Simulation summary

Ag2Ga9Mg3(010) (C2/m) (9.6 Å thin film) was studied in r2SCAN meta-GGA, where its surface energy γ equals 0.94 J m⁻².